First-principles data

Compound, Symmetry, Case, Theory, Result
SnGe3SeTe3, Pm, -0.5% biaxial strain in the (001) plane, DFT (LDA), E_strain 0.272 meV atom⁻¹; average in-plane stress (tensile positive) -0.334 GPa
Ta2O5, Cmmm, +1.2% shear strain between [100] and [010], DFT-PBEsol, E_strain 0.093 meV atom⁻¹; shear stress component 0.163 GPa